| Formula | Symmetry | Method | Remark | Formation energy per atom [eV per atom] |
|---|---|---|---|---|
| V2W4C3N3 | P3m1 | r2SCAN+rVV10 | - | -0.50 |
| Ti₂CoNiSi₄ | No. 6 | optPBE-vdW | doubtful: it includes the strain energy of another functional's geometry | -0.48 |
| Ag₂CuSiO₄ | No. 82 | SevenNet-0 (machine-learned potential) | - | -1.16 |
| Al₇Bi₃As₂Sb₂ | No. 160 | DFT (r2SCAN) | - | -0.20 |
| ordered WMn₂Ge₀.₅Si₀.₅ | No. 123 | PET-OMat-S (machine-learned potential) | - | -0.16 |
| UFe₄Al | No. 216 | DFT (PBEsol) | doubtful | -0.08 |
| Ir₃PtAl₄ | No. 166 | rev-vdW-DF2 | doubtful: it includes the strain energy of another functional's geometry | -0.89 |
| Ni₅Au | No. 123 | MS0 | - | 0.07 |